Simulation summary

a rearranged form of amorphous Al2O3 with F, after replacing 0.9 O per nm² by 2 F each, 1.11 nm² cell
functional: r2SCAN+rVV10
remark: from a provisional projection; one patch of a glass that a learned potential made
⟨ICOHP⟩ of F–Al bonds for an added F atom bound to 2 Al with at least one of them over 0.6 Å higher than itself: -5.30 eV
mean ICOBI per F–Al bond for added F coordinated to 2 Al and lying more than 0.6 Å below at least one of them: 0.39